First-principles data

CoMo$_{4}$Nb (Cmm2) by GGA-PBEsol (remark: without LO-TO splitting) => highest-frequency Γ mode without LO–TO splitting 273 cm^-1
BrCs$_{2}$IK$_{2}$O (I4mm), on the lattice of Cs2Rb2OIBr by r²SCAN (remark: without LO-TO splitting) => highest-frequency Γ mode without LO–TO splitting 281 cm^-1